The (10-10) surface of hexagonal intermetallic Er3CuAl3Sn2 in No. 189 was studied in r2SCAN, where its surface energy equals 1.03 J/m2.
Within r²SCAN+rVV10, rhombohedral CdSbO3 in No. 146 is found to have a bulk modulus of 128 GPa.
scheelite-type ErVO4 was studied in the study of doping limits (r²SCAN, against HSE06's band edges), where its n-type doping limit below the conduction-band bottom equals -0.31 eV, its p-type doping limit above the valence-band top equals 1.23 eV and its lower doping limit equals -0.31 eV.
Within G₀W₀@r²SCAN (with r²SCAN's spin-orbit coupling added), BaYAgSe3 in Cmcm is found to have a theoretical least direct gap by G0W0 with spin-orbit coupling of 2.74 eV and a theoretical excess of the least direct gap over the band gap by G0W0 with spin-orbit coupling of 0.31 eV.
La2Mg5Zn12 in R-3m was studied in r²SCAN+rVV10, where its bulk modulus equals 68 GPa.
Within DD-r²SCANH with spin-orbit coupling, monoclinic Ru2SeS3 in No. 4 is found to have a theoretical band gap of 1.11 eV.
Within r2SCAN, the (012) surface of MnP-type NiSi in Pnma (no spin) is found to have a work function of 4.67 eV. Experiment gives NiSi (Pnma) a work function of 4.84 eV (approximate value).
Within PBEsol, the (302) surface of tetragonal titanium silicide (Ti5Si4) in No. 92 is found to have a surface energy of 2.28 J/m2.
Within r2SCAN, the (11-24) surface of SrLaGa4 in P6/mmm is found to have a surface energy of 1.07 J/m2.
Within r2SCAN, monoclinic manganese rhenium oxide (Mn3ReO6) in No. 7 is found to have a volume of 10.8 Å³/atom.
Within r2SCAN, orthorhombic indium hafnium oxide (In2HfO5) in No. 63 is found to have a volume of 14.3 Å³/atom.
monoclinic intermetallic Hf2Zr2Co2In5 in No. 10 was studied in r2SCAN, where its largest atomic moment equals 0.98 μB, its magnetisation equals 0.00 T, its size of the spin polarisation at Fermi level equals 0.00 % and its lead of parallel spins over the best other order equals -27 meV per magnetic atom.
Within HSE06, rhombohedral lutetium tungsten oxide (Lu6WO12) in No. 148 is found to have a theoretical least direct gap of 4.42 eV and a theoretical band gap with spin-orbit coupling of 4.24 eV.
triclinic Cs3(O2)2 in No. 2 was studied in r²SCAN+rVV10, where its shear modulus equals 7 GPa and its Young's modulus equals 18 GPa.
Within r2SCAN, Fe3ZnSb8 in P2/m is found to have a formation energy of 0.09 eV/atom.
tetragonal lithium iron scandium oxide (Li2FeScO4) in No. 119 (ion: O, by: vacancy, directions: 1) was studied in a search for hops corrected in HSE06 (with a learned potential, which alone relaxed some or all structures) (remark: here with no correction for the supercell's size), where its migration barrier for O by vacancies along the easiest path, by HSE06 equals 1.19 eV.
Within r2SCAN, C_i in orthorhombic yttrium tantalum nitride (YTa2N4) in No. 63 is found to have a binding energy of one added C atom of -2.56 eV, a volume that one added C atom takes up of 7.5 Å³ and a change of the cell's net moment with one C atom added of 0.00 μB.
Within r²SCAN+rVV10, tetragonal lanthanum selenide (La10Se19) in No. 86 is found to have a formation energy of -2.10 eV/atom.
HfNbB3 in Cmcm was studied in r2SCAN, where its net magnetic moment equals 0.00 μB/atom.
Within r2SCAN, Ni7Cu3 in C2/m (remark: 72% if the elements aren't told apart) is found to have a share of the equilibrium shape on its main form of face of 38 %.
Within r²SCAN+rVV10, the (3-1-21) surface of Cs4SrSn3Se9 in R3 (remark: perhaps lowered by a distortion) is found to have a surface energy of 0.44 J/m2.
YNb2O5N in P1 was studied in HSE06, where its net magnetic moment equals 0.00 μB/atom.
Within r2SCAN, Ra5Rh14B10 in Fmmm is found to have a density of 10.28 g/cm³, an energy above competing phases of 58 meV/atom, a cohesive energy of 5.38 eV/atom and a states at Fermi level of 0.22 per eV per atom.
Within r²SCAN, for its lowest face, orthorhombic intermetallic CaLaSn2 in No. 38 is found to have a surface energy of 0.56 J/m² and a work function of 2.44 eV.